Calculated properties

Task: estimate the optB88-vdW result for a 2D form of In₂Sb₄Se₄Te₅ (remark: doubtful).
Answer: electron affinity 4.86 eV

Q: What does HSE12 give for orthorhombic KNa₂P(010) (Pmmn, #59) (12.8 Å thin film)?
A: The electron affinity is 1.86 eV.

Q: What does DFT (LDA) give for tetragonal MgAg₂GeSe₄(100) (I4̄, #82) (5.9 Å thin film)?
A: The electron affinity is 4.21 eV.

Q: What does DFT-PBEsol give for trigonal NaLi₂LaP₂(112̄0) (P3̄m1, #164) (10.7 Å thin film)?
A: The electron affinity is 2.82 eV.

Q: What does DFT-PBEsol give for rhombohedral FrLuS₂(112̄0) (R3̄m, #166) (4.0 Å thin film)?
A: The electron affinity is 2.24 eV.

Task: estimate the HSE12 result for monoclinic KFeAgF₆(100) (C2, #5) (5.9 Å thin film).
Answer: electron affinity 5.67 eV

Task: estimate the HSEsol result for a slab cut parallel to the (112̄0) plane of Sr₂AsI (film thickness ~9 Å, plane indexed on the ordered lattice, P replacing the outermost As atoms).
Answer: electron affinity 1.97 eV

Q: What does DFT-HSE06 give for tetragonal ordered Rb₀.₈K₀.₂F(110) (I4/m, #87) (12.4 Å thin film)?
A: The electron affinity is 0.55 eV.

Q: What does DFT-r2SCAN give for orthorhombic PbClBr(110) (Pnma, #62) (7.8 Å thin film)?
A: The electron affinity is 3.26 eV.

Q: What does DFT-r2SCAN give for a sheet of BSe?
A: The electron affinity is 2.64 eV.

Q: What does DFT-r2SCAN give for the (11-20) surface of GaAl2BP4 (P3m1) (5.5 Å film)?
A: The electron affinity is 4.76 eV.

Q: What does HSE06@PBE give for a 2D form of monoclinic SnGeSb₄Te₈ (C2/m, #12) (1 ML)?
A: The electron affinity is 3.98 eV.

Q: What does DFT-HSE06 give for monoclinic InGaPSb(010) (Cm, #8) (4.2 Å thin film)?
A: The electron affinity is 3.42 eV.

Q: What does r²SCAN+SOC give for the (010) surface of imiterite (Ag2HgS2) (P21/c) (15.7 Å film)?
A: The electron affinity is 4.60 eV.

Q: What does DFT-PBEsol give for the (100) surface of Cs3TaO4 (I-42m) (9.2 Å film)?
A: The electron affinity is 1.94 eV.

Task: estimate the DFT-HSE06 result for monoclinic CuAl₂Se₃I(010) (Cm, #8) (3.9 Å thin film).
Answer: electron affinity 2.79 eV